Computed values

| Crystal | Space group | Case | Functional | Remark | Result |
|---|---|---|---|---|---|
| tetragonal SrTiO3 | I4/mcm | Re on Ti's site, net spin 0 μB at charge +3 and 1 μB at charge +2 | DFT (r2SCAN) | depends on the cell's size; may include a distortion of the host itself; such values missed their lab check | Franck–Condon relaxation energy in charge state +3 after a vertical transition from charge state +2 0.81 eV; Huang–Rhys factor S for relaxation in charge state +3 from the geometry of charge state +2 15; ħΩ (charge +3, +3/+2 configuration coordinate) 41 meV; Franck–Condon relaxation energy in charge state +2 after a vertical transition from charge state +3 0.72 eV; Huang–Rhys factor S for relaxation in charge state +2 from the geometry of charge state +3 13; ħΩ (charge +2, +3/+2 configuration coordinate) 41 meV |
| 2H-phase WS2 (P63/mmc) with 4.17% Os-for-W substitution (dopant concentration 7.7×10²⁰ cm⁻³) | - | bulk layered crystal, periodic array of neutral dopants, at the undoped r2SCAN+rVV10 lattice, site symmetry mm2, no spin-orbit coupling | HSE06 on r²SCAN+rVV10 geometries | not checked against measurements; the valence band edge is ill-defined | calculated mean energy of the in-gap dopant band (VBM = 0) 0.27 eV; calculated bottom of the impurity band in the band gap, measured from the valence band maximum 0.18 eV; calculated upper edge of the in-gap impurity band relative to the VBM 0.33 eV; electron occupancy of the impurity band in the bandgap 100 %; fraction of the in-gap impurity band localized on Os 21 %; total projected weight of the in-gap impurity states on Os's neighbors 12 % |
| a-In–Ga–Zn–O with cation ratio In:Ga:Zn = 1:1:4 | - | In atom (bonded to 5 O at 2.04 to 2.30 Å), defect-free, quenched sample 5 | DFT (r2SCAN) | such values missed their lab check, which had only other elements; a learned potential made the glass | ¹¹⁵In C_Q -79 MHz; EFG asymmetry parameter η 0.89 |
| cubic Y2O3 | - | Hf(Y)-V(O) complex, charge 0, spin 1/2, on the Y site with 6 O at a mean 2.28 Å, about C1 symmetry | DD-PBE0 on HSE06 geometries | - | total spin population on the Hf atoms 0.06 electrons; total spin population on the O atoms 0.34 electrons; total spin population on the Y atoms 0.59 electrons |
| a-InGaO (In:Ga = 1:1) | - | Ga atom (bonded to 5 O at 1.80 to 2.10 Å), defect-free, quenched sample 5 | DFT (r2SCAN) | such values missed their lab check; a learned potential made the glass | ⁷¹Ga NMR quadrupolar coupling parameter C_Q -11.4 MHz; EFG asymmetry parameter η 0.75 |
| α-quartz SiO2(0001) with a geminal silanol density of 9.7 nm⁻² | - | etch step (*O)2SiF2 + HF(g) + MeOH(g) → (*O)SiF3 + *OH + CH3OH(g) (HF breaking the Si-O back bond, with MeOH as the proton's relay), 1.44 nm² cell | r²SCAN+rVV10 | - | ΔE_ZPE, adsorbed reactant to TS 0.04 eV; zero-point energy correction to the TS energy with respect to the isolated reactants 0.18 eV; ΔZPE for co-adsorption of both molecules prior to reaction 0.14 eV; zero-point correction ΔE_ZPE to the energy of reaction from isolated reactants to isolated products 0.10 eV |
| cubic ordered AlSb0.75As0.25 | #215 | B(Sb) center, an ordered alloy, with the pure elements as reservoirs | r²SCAN+rVV10 with HSE06 band edges | not checked against measurements | defect formation energy at mid-gap 2.48 eV; ground-state defect charge for EF − EV = Eg/2 -2 e |
| elementary step AlH(CH3)2* → AlH(CH3)* + CH3* on NiAl(110) (Al/Ni termination) precovered with 2.4 acetylacetonate per nm² | - | 1.64 nm² cell, acac: acetylacetonate | harmonic transition-state theory on RPBE//rev-vdW-DF2 | - | log10 of the reverse reaction rate per site in s⁻¹ at unit coverages and 300 °C 6.3; log10 γ (reaction probability per gas-phase collision with the surface, no blocking by the layer, 300 °C) -8.1 |
| a single Co adatom on Cu(111) with Ti in a quarter of its top layer | - | - | r²SCAN+rVV10 | this method missed its lab check on metal adatoms; the adatom is metastable, as it's lower once it enters or rearranges the surface; functionals disagree on its spin; the added element's arrangement is assumed | E_ads (vs. isolated atom, negative = bound) -3.373 eV |
| monoclinic ZrO2 | - | Hf(Zr)-Mg(Zr) complex, charge -1, spin 1/2, about C1 symmetry, nucleus: O with 2 Zr at 1.99 to 2.02 Å and 1 Mg at 2.14 Å, 2.77 Å from the atom with the most spin | PBEsol on HSE06 geometries | this charge is never the stable one | isotropic ¹⁷O hyperfine constant A_iso -3.61 MHz; ¹⁷O anisotropic hfi parameter (A∥ − a)/2 -9.46 MHz; ¹⁷O quadrupole coupling constant 1.26 MHz; site spin magnetisation (Voronoi-cell integration) 0.060 electrons |
| a-InGaZnO4 with interstitial H | - | 168-atom sample no. 8 | HISS | a learned potential made the glass; the activation energy is too high, to judge by measurements; corrected for the glass's own relaxation | activation energy for long-range migration out of the deepest trap site, charge +1 1.38 eV |
| bare Mo(110) slab | - | O atom (bonded to C, and to 3 Mo of the surface) of intact adsorbed Ru(acac)3, coverage 0.65 per nm² | RPBE ΔSCF on r²SCAN+rVV10 geometries | its lab check passed, but had no case like this; partly dissociated, with a bond stretched by over 18%; at best metastable, as a reacted form is lower | O 1s BE (vs. EF, one-point calibration to experiment) 532.06 eV |